1. AlN (space group P63mc), ordered In-for-Al substitution (1 per 8 Al sites), wurtzite-type, uncharged Al7InN8 cell in space group P3m1, [0001] tensile loading with all other stresses relaxed to zero: PBEsol true tensile stress σ at ε = 13.9% 35.7 GPa, true tensile stress σ at ε = 14.3% 35.6 GPa, true tensile stress σ at ε = 14.7% 35.5 GPa
2. reaction Al(CH3)ClF* → AlClF* + CH3* on Al-terminated γ-TiAl(110): optB88-vdW//rev-vdW-DF2 (remark: the same calculation in rev-vdW-DF2 missed its lab check) activation energy from the adsorbed reactant 0.62 eV, energy of the activated complex relative to the reactant in the gas phase -1.20 eV
3. CH2CC on Ni-terminated δ-Ni2Si(100), axes b < a < c: rev-vdW-DF2 total net Bader charge summed over the adsorbate atoms -1.17 e, work function change upon adsorption at one adsorbate per 1.05 nm² -0.15 eV, harmonic ν_max of the adsorbate 3098 1/cm
4. isolated neutral Ni–Re atom pair, vs. Ecm, classical scattering on the repulsive part of V(r), lowest state found: scalar-relativistic ωB97M-V (remark: not checked against measurements) transport cross section at 100 eV 4.05 Å², transport cross section at 300 eV 2.67 Å², transport cross section at 1000 eV 1.57 Å², transport cross section at 3000 eV 0.888 Å²
5. gas-phase reaction Zr(NMe2)3(NEtMe) → ZrH(NMe2)3 + MeN=CHMe: transition-state theory on ωB97M-V//PBE0-D3(BJ) (remark: not checked against measurements; the saddle lies below the separated products) log10[k∞(200 °C)/s⁻¹] -4.7, log10[k∞(300 °C)/s⁻¹] -1.6, log10[k∞(400 °C)/s⁻¹] 0.6
6. an isolated pair of neutral He and Pd atoms, lowest electronic state found, spin-unrestricted: scalar-relativistic r²SCAN ⟨S²⟩ at 0.3 Å 0.00, ⟨S²⟩ at 0.35 Å 0.00, ⟨S²⟩ at 0.4 Å 0.00, ⟨S²⟩ at 0.45 Å 0.00, ⟨S²⟩ at 0.5 Å 0.00, ⟨S²⟩ at 0.6 Å 0.00
7. glassy InGaZnO4, O atom (bonded to 3 Ga and 1 Zn at 1.86 to 2.17 Å), quenched structure 7, no defects: r²SCAN with semicore states (remark: such values missed their lab check; a learned potential made the glass; the sign means little, as η is near 1) ¹⁷O quadrupolar coupling constant C_Q 3.92 MHz
8. the gas-phase addition MoO2Br2 + H2 → MoH(O)(OH)Br2: transition-state theory with Eckart tunneling on ωB97M-V//ωB97X-D3(BJ) (remark: not checked against measurements; may be far slower at low pressure) log₁₀[k∞(100 °C)/(cm³ molec⁻¹ s⁻¹)] -35.4, log₁₀[k∞(200 °C)/(cm³ molec⁻¹ s⁻¹)] -30.8, log₁₀[k∞(300 °C)/(cm³ molec⁻¹ s⁻¹)] -27.6, log₁₀[k∞(400 °C)/(cm³ molec⁻¹ s⁻¹)] -25.2
9. bare W(110), bis(ethylcyclopentadienyl)ruthenium adsorbed on a full inhibitor layer of ethanol (bound by EtOH → C2H5O* + ½ H2; 6.7 per nm²), 1.48 nm² cell: transition-state theory on rev-vdW-DF2//r²SCAN+rVV10 (remark: not checked against measurements; with estimated vibrations) log10 k_des (k_des in s⁻¹) for desorption of the intact molecule at 150 °C 12.7
10. dissociation of adsorbed CH3NHCH into adsorbed CH3NHC and H on Ir(111): r²SCAN+rVV10//rev-vdW-DF2 (remark: not checked against measurements) reaction energy at infinite separation of the adsorbed species -0.25 eV
11. the gas-phase ion-pair formation e⁻ + SbEt2 → SbEt⁻ + C2H5⁺ + e⁻: r²SCAN-D4//ωB97X-D3(BJ) (remark: not checked against measurements) thermodynamic threshold (T = 0 K) 9.19 eV
12. polar Pca2₁ Hf0.5Zr0.5O2 with anion-site N at 3.12% and charge-compensating O vacancies at 1.56% of the O sites, (001) film, +2% biaxial strain, Hf16Zr16O61N2 SQS cell, single domain, axis 1 = long axis, axis 3 ∥ P (fluorite reference): LDA (remark: not checked against measurements) stiffness coefficient C11 330 GPa, stiffness coefficient C22 378 GPa, stiffness coefficient C33 364 GPa, stiffness coefficient C23 122 GPa, stiffness coefficient C13 104 GPa, stiffness coefficient C12 114 GPa
13. the reaction H2O* → OH* + H* on Rh(111) precovered with 7.9 O per nm², 1.01 nm² cell: harmonic transition-state theory on optB88-vdW//rev-vdW-DF2 (remark: the same calculation in rev-vdW-DF2 missed its lab check on clean surfaces' barriers; the layer rearranges into a higher form than its reference, and a lower one may exist; the barrier may be too high, as the path starts above the reactants' lowest state; the search may have missed a lower arrangement of the layer) log₁₀ of the forward rate constant kf (s⁻¹) at 200 °C -7.5, log₁₀ of the forward rate constant kf (s⁻¹) at 300 °C -4.0, log₁₀ of the forward rate constant kf (s⁻¹) at 400 °C -1.4, log10(k_rev/s⁻¹) at 300 °C, per site at unit coverages 5.1
14. Hf on Mo's site beside a vacancy of Se in free-standing monolayer 2H-MoSe2: HSE06 (remark: such values missed their lab check) (0/+) charge transition level above the VBM -0.07 eV, donor ionization energy (0/+) 2.05 eV, CTL (+1/0) w.r.t. vacuum -5.80 eV, acceptor ionization energy (−/0) 0.75 eV, (−/0) charge transition level below the CBM 1.23 eV, CTL (0/-1) w.r.t. vacuum -4.97 eV
15. reactant complex of the gas-phase abstraction Pt(CH3)3Cp + H → Pt(CH2)(CH3)2Cp + H2, 2S+1 = 2: ωB97X-D3(BJ) distance between the C and H atoms whose bond is broken in the reaction 1.10 Å, C-H Mayer bond order (bond broken by the reaction) 0.96, H–H distance (bond formed in the reaction) 3.09 Å, bond order (Mayer) of the H-H bond created by the reaction 0.00
16. gaseous i-C3F7CN⁻, doublet, much stretched, anion of: heptafluoroisobutyronitrile: ωB97X-D3(BJ) distance between the closest pair of carbon and fluorine atoms 1.342 Å, shortest C-C distance 1.409 Å, distance between the closest pair of carbon and nitrogen atoms 1.158 Å
17. gaseous SiMe2(NH2)2, name: diaminodimethylsilane: B2GP-PLYP-D3(BJ)//ωB97X-D3(BJ) (remark: not checked against measurements) vertical ionization energy 9.11 eV, ionization energy (adiabatic) 8.43 eV
18. dissociation of adsorbed SiH2N(CH3)2 into adsorbed SiHN(CH3)2 and H on Mo(110): rev-vdW-DF2 (remark: this method missed its lab check) activation energy from the adsorbed reactant 0.19 eV
19. graphite(0001), one impact of a neutral 5 eV Ar atom, incident at 45° from the normal, on a line that passes 1.90 Å from C at the top and 1.47 Å from C at the top, slab at 0 K, at the moment of the greatest force on the projectile: r²SCAN (remark: not checked against measurements; one trajectory, not a mean) potential energy U, with U = 0 for the slab at rest and the projectile infinitely far away 1.77 eV
20. V(OH)(g) dissociating to V(g) and OH(g): B2GP-PLYP-D3(BJ)//ωB97X-D3(BJ) (remark: not checked against measurements; a ground state's spin is unsure) D_0 4.25 eV
21. tetragonal CuAl2 (space group I4/mcm), Li-for-Cu substitution (Li(Cu)), chemical potentials bounded by the elemental phases or spontaneous vacancy formation, competing compounds not considered: r²SCAN (remark: not checked against measurements) solution energy of Li under Cu-rich conditions, relative to bulk Li 0.70 eV, solution energy of Li under Al-rich conditions, relative to bulk Li 0.23 eV
22. first-order saddle point on the gas-phase addition pathway from OsO4 + H2 to OsH(O)3(OH), via the spin-singlet route: ωB97X-D3(BJ) scissile H–H bond length 1.06 Å, Mayer bond-order index for the dissociating H-H bond 0.41, forming Os–H bond length 1.94 Å, BO_Mayer(Os–H) of the forming bond 0.46, forming H–O bond length 1.23 Å, BO_Mayer(H–O) of the forming bond 0.38
23. gaseous ZrCp2, name: bis(cyclopentadienyl)zirconium: ωB97M-V//ωB97X-D3(BJ) (remark: not checked against measurements) vertical ionization energy 5.26 eV, ionization energy (adiabatic) 5.20 eV, vertical electron affinity 0.17 eV, electron affinity E(optimized neutral) − E(optimized anion) 0.27 eV, vertical detachment energy (VDE) of the anion 0.21 eV
24. gas-phase dissociative ionization e⁻ + TaCl4(acac) → TaCl3(acac)⁺ + Cl + 2 e⁻, acac: acetylacetonato: B2GP-PLYP-D3(BJ)//ωB97X-D3(BJ) (remark: not checked against measurements) thermodynamic threshold (T = 0 K) 9.99 eV